ordered Ge₀.₇₅Si₀.₂₅ (P4̄m2, no. 115) (+1% uniaxial strain along [001]) was studied in rev-vdW-DF2, where its cell volume per atom equals 23.1 Å³ per atom.